Computed values

[PySCF (PBE-D3)] CH3SeH on a Sn–Ge dimer of Si(100) at −3% strain: E_bind (molecular adsorption) = 0.703 eV, energy barrier for H migration = 0.235 eV, binding energy for dissociative adsorption = 1.84 eV, energy gain upon dissociation = 1.14 eV
[PySCF (PBE-D3)] AsH₃ adsorbed on a Si–Ge dimer of the Si(100) surface under +2% strain: E_bind (molecular adsorption) = 0.752 eV, energy barrier for H migration = 0.328 eV, binding energy for dissociative adsorption = 2.27 eV, energy gain upon dissociation = 1.52 eV
[PySCF (PBE0-D3)] (CH₃)₂AsH adsorbed on a Si–Ge dimer of the Si(100) surface under −2% strain: E_bind (molecular adsorption) = 1.56 eV, energy barrier for H migration = 0.649 eV, binding energy for dissociative adsorption = 2.68 eV, energy gain upon dissociation = 1.11 eV
[CCSD(T) embedded in MP2] CH₃SH/Ge(100) (Ge–Ge dimer site): E_bind (molecular adsorption) = 0.815 eV, energy barrier for H migration = 0.223 eV, binding energy for dissociative adsorption = 2.31 eV, energy gain upon dissociation = 1.49 eV
[CCSD(T) embedded in MP2] strained Ge(100) (ε = −2%) with (CH₃)(GeH₃)PH adsorbed at a Si–Ge surface dimer: E_bind (molecular adsorption) = 1.53 eV, energy barrier for H migration = 0.787 eV, binding energy for dissociative adsorption = 2.53 eV, energy gain upon dissociation = 1.00 eV